Compound; Space group; Functional; Result
orthorhombic Al₂PbO₄; Ama2, #40; Boltzmann equation in r2SCAN; "share of the lattice thermal conductivity that is tunnelling between modes at 300 K by the Boltzmann equation in r2SCAN 16.27 %; ratio of the best direction's lattice thermal conductivity to the worst's at 300 K by the Boltzmann equation in r2SCAN 1.58; lattice thermal conductivity in r2SCAN at 300 K in the worst direction 1.85 W/(m K); mean width of the phonons, as a share of their frequency, at 300 K by the Boltzmann equation in r2SCAN 2.85 %; mean lattice thermal conductivity at 300 K by the Boltzmann equation in r2SCAN 2.27 W/(m K)"
tetragonal CdBeGe₂Sb₄; I4̄, #82; Boltzmann equation in r2SCAN; "share of the lattice thermal conductivity that is tunnelling between modes at 300 K by the Boltzmann equation in r2SCAN 0.30 %; ratio of the best direction's lattice thermal conductivity to the worst's at 300 K by the Boltzmann equation in r2SCAN 1.24; lattice thermal conductivity in its worst direction at 300 K by the Boltzmann equation in r2SCAN 10.27 W/(m K); mean width of the phonons, as a share of their frequency, at 300 K by the Boltzmann equation in r2SCAN 0.69 %; mean lattice thermal conductivity in r2SCAN at 300 K 11.9 W/(m K)"
InGeSe3; P-31m; Boltzmann equation in r2SCAN+rVV10; "share of the lattice thermal conductivity that is tunnelling between modes at 300 K by the Boltzmann equation in r2SCAN 3.68 %; mean width of the phonons, as a share of their frequency, at 300 K by the Boltzmann equation in r2SCAN 1.90 %"
InAl(BO3)2; R-3; Boltzmann equation in r2SCAN; "share of the lattice thermal conductivity that is tunnelling between modes at 300 K by the Boltzmann equation in r2SCAN 1.53 %; ratio of the best direction's lattice thermal conductivity to the worst's at 300 K by the Boltzmann equation in r2SCAN 1.19; lattice thermal conductivity in r2SCAN at 300 K in the worst direction 16.9 W/(m K); mean width of the phonons, as a share of their frequency, at 300 K by the Boltzmann equation in r2SCAN 0.80 %; mean lattice thermal conductivity at 300 K by the Boltzmann equation in r2SCAN 19.08 W/(m K)"
orthorhombic InS; -; Boltzmann equation in r2SCAN+rVV10; "share of the lattice thermal conductivity that is tunnelling between modes at 300 K by the Boltzmann equation in r2SCAN 1.71 %; ratio of the best direction's lattice thermal conductivity to the worst's at 300 K by the Boltzmann equation in r2SCAN 2.35; lattice thermal conductivity in its worst direction at 300 K by the Boltzmann equation in r2SCAN 3.38 W/(m K); mean width of the phonons, as a share of their frequency, at 300 K by the Boltzmann equation in r2SCAN 1.94 %; mean lattice thermal conductivity in r2SCAN with dispersion forces at 300 K 5.66 W/(m K)"
tetragonal GaZn₂AgSe₄; I4̄2m, #121; Boltzmann equation in r2SCAN; "share of the lattice thermal conductivity that is tunnelling between modes at 300 K by the Boltzmann equation in r2SCAN 3.87 %; ratio of the best direction's lattice thermal conductivity to the worst's at 300 K by the Boltzmann equation in r2SCAN 1.06; lattice thermal conductivity in its worst direction at 300 K by the Boltzmann equation in r2SCAN 3.01 W/(m K); mean width of the phonons, as a share of their frequency, at 300 K by the Boltzmann equation in r2SCAN 2.14 %; mean lattice thermal conductivity in r2SCAN at 300 K 3.1 W/(m K)"
rhombohedral ULu₆O₁₂; R3̄, #148; Boltzmann equation in r2SCAN; "share of the lattice thermal conductivity that is tunnelling between modes at 300 K by the Boltzmann equation in r2SCAN 9.51 %; mean width of the phonons, as a share of their frequency, at 300 K by the Boltzmann equation in r2SCAN 2.10 %"
cubic Li₂O; Fm3̄m, #225; Boltzmann equation in r2SCAN; "share of the lattice thermal conductivity that is tunnelling between modes at 300 K by the Boltzmann equation in r2SCAN 2.80 %; ratio of the best direction's lattice thermal conductivity to the worst's at 300 K by the Boltzmann equation in r2SCAN 1.00; lattice thermal conductivity in r2SCAN at 300 K in the worst direction 22.4 W/(m K); mean width of the phonons, as a share of their frequency, at 300 K by the Boltzmann equation in r2SCAN 2.07 %; mean lattice thermal conductivity at 300 K by the Boltzmann equation in r2SCAN 22.40 W/(m K)"
alpha-TiY₂O₅; -; Boltzmann equation in r2SCAN; "share of the lattice thermal conductivity that is tunnelling between modes at 300 K by the Boltzmann equation in r2SCAN 7.27 %; ratio of the best direction's lattice thermal conductivity to the worst's at 300 K by the Boltzmann equation in r2SCAN 1.69; lattice thermal conductivity in its worst direction at 300 K by the Boltzmann equation in r2SCAN 6.30 W/(m K); mean width of the phonons, as a share of their frequency, in r2SCAN at 300 K 2.0 %; mean lattice thermal conductivity at 300 K by the Boltzmann equation in r2SCAN 7.88 W/(m K)"
rhombohedral RuCa₃NaO₆; R3̄c, #167; Boltzmann equation in r2SCAN; "share of the lattice thermal conductivity that is tunnelling between modes at 300 K by the Boltzmann equation in r2SCAN 11.00 %; mean width of the phonons, as a share of their frequency, at 300 K by the Boltzmann equation in r2SCAN 2.00 %"
Cu2GeTe2S; Imm2; Boltzmann equation in r2SCAN+rVV10; "share of the lattice thermal conductivity that is tunnelling between modes at 300 K by the Boltzmann equation in r2SCAN 2.59 %; mean width of the phonons, as a share of their frequency, at 300 K by the Boltzmann equation in r2SCAN 3.44 %"
Y2CTe; P63/mmc; Boltzmann equation in r2SCAN; "share of the lattice thermal conductivity that is tunnelling between modes at 300 K by the Boltzmann equation in r2SCAN 3.00 %; mean width of the phonons, as a share of their frequency, in r2SCAN at 300 K 2.4 %"
rhombohedral Ga₂Zn₂O₅; R3m, #160; Boltzmann equation in r2SCAN; "share of the lattice thermal conductivity that is tunnelling between modes at 300 K by the Boltzmann equation in r2SCAN 4.05 %; ratio of the best direction's lattice thermal conductivity to the worst's at 300 K by the Boltzmann equation in r2SCAN 1.18; lattice thermal conductivity in its worst direction at 300 K by the Boltzmann equation in r2SCAN 9.18 W/(m K); mean width of the phonons, as a share of their frequency, in r2SCAN at 300 K 3.0 %; mean lattice thermal conductivity in r2SCAN at 300 K 10.26 W/(m K)"
alpha-AlCaF₅; -; Boltzmann equation in r2SCAN; "share of the lattice thermal conductivity that is tunnelling between modes at 300 K by the Boltzmann equation in r2SCAN 12.70 %; ratio of the lattice thermal conductivity in r2SCAN at 300 K in the best direction to that in the worst 1.74; lattice thermal conductivity in r2SCAN at 300 K in the worst direction 3.29 W/(m K); mean width of the phonons, as a share of their frequency, in r2SCAN at 300 K 4.1 %; mean lattice thermal conductivity at 300 K by the Boltzmann equation in r2SCAN 4.68 W/(m K)"
ilmenite-type LiAsO3; R-3; Boltzmann equation in r2SCAN+rVV10; "share of the lattice thermal conductivity that is tunnelling between modes at 300 K by the Boltzmann equation in r2SCAN 1.75 %; ratio of the best direction's lattice thermal conductivity to the worst's at 300 K by the Boltzmann equation in r2SCAN 3.59; lattice thermal conductivity in its worst direction at 300 K by the Boltzmann equation in r2SCAN 8.15 W/(m K); mean width of the phonons, as a share of their frequency, at 300 K by the Boltzmann equation in r2SCAN 1.39 %; mean lattice thermal conductivity at 300 K by the Boltzmann equation in r2SCAN 22.22 W/(m K); mean lattice thermal conductivity in r2SCAN with dispersion forces at 300 K in grains of 20 nm 6.85 W/(m K)"
tetragonal AlAgTe₂; I4̄2d, #122; Boltzmann equation in r2SCAN+rVV10; "share of the lattice thermal conductivity that is tunnelling between modes at 300 K by the Boltzmann equation in r2SCAN 5.60 %; ratio of the best direction's lattice thermal conductivity to the worst's at 300 K by the Boltzmann equation in r2SCAN 1.08; lattice thermal conductivity in its worst direction at 300 K by the Boltzmann equation in r2SCAN 1.44 W/(m K); mean width of the phonons, as a share of their frequency, at 300 K by the Boltzmann equation in r2SCAN 2.71 %; mean lattice thermal conductivity in r2SCAN with dispersion forces at 300 K 1.51 W/(m K)"